DFT results

Q: What does PBE give for Sc2Zn2InGaO8 (Cm, No. 8) (remark: doubtful: it includes the strain energy of another functional's geometry)?
A: The energy of mixing ΔE_mix (reference states: ScZnInO4 and ScZnGaO4, both in space group R3m) is -3.309 meV/atom.